DFT results

amorphous InGaZnO4 of low density (4.75 g/cm³), In atom (neighbours O at 2.11, 2.11, 2.15, 2.16 and 2.24 Å; nearest metal Zn at 2.92 Å; 2.5 Å from the defect) at interstitial H (charge 0; as H on metal; nearest metals In at 2.3 Å, In at 2.5 Å, In at 2.6 Å, Ga at 2.7 Å and In at 2.8 Å)
functional: r2SCAN
remark: a learned potential made the glass; the structure isn't a minimum in HSE06; this method's Ga and In couplings were 30 to 70% too small in two measured radicals; the isotropic part lacks core polarization; this form is never the stable one in HSE06
isotropic hyperfine constant A_iso of ¹¹⁵In: -135 MHz
¹¹⁵In hyperfine coupling tensor principal component (smallest in magnitude): -132 MHz
¹¹⁵In hyperfine coupling tensor principal component (intermediate in magnitude): -134 MHz
largest-magnitude principal value of the ¹¹⁵In hyperfine tensor: -138 MHz

Si(nPr)Cl3 adsorbed on amorphous SiO2 with 4.1 Si-CH3 per nm², coverage 0.69 per nm², intact
functional: r2SCAN+rVV10
remark: one small patch, and a learned potential made the glass
shortest nonbonded H···O distance between adsorbate H and surface O: 2.36 Å